r2SCAN+U gives triclinic RbCeHg2I8 [P-1, #2] an energy above the convex hull of 49 meV/atom and a mass per unit volume of 4.62 g/cm³.
DFT (r2SCAN) gives orthorhombic AgZrSnS4 [Imma, #74] an interband contribution to ε2 at 0.5 eV of 1.1, an interband contribution to ε2 at 0.75 eV of 0.36, an interband contribution to ε2 at 1 eV of 0.19, an interband contribution to ε2 at 1.25 eV of 1.3, an interband contribution to ε2 at 1.5 eV of 4.8 and an interband contribution to ε2 at 2 eV of 4.4.
r2SCAN+rVV10 gives monoclinic Cs3YBi2S6 [C2/m, #12] an E_f of -1.35 eV/atom.
DFT (r2SCAN) gives hexagonal Hf3Zr3FeBi2 [P-62m, #189] an elastic constant C11 of 190 GPa, an elastic constant C12 of 86.4 GPa, an elastic constant C13 of 75.7 GPa, an elastic constant C33 of 153 GPa and an elastic constant C44 of 80.7 GPa.